Computed values

At the r²SCAN level, an indium-for-iridium substitution in Hf3Ir2CuAl3 (P31m, No. 157) (1 in every 6 substituted) shows a substitution energy of 2.87 eV.